First-principles data

TlGeI₃ (space group R-3) by HISS → volume 45.1 Å³ per atom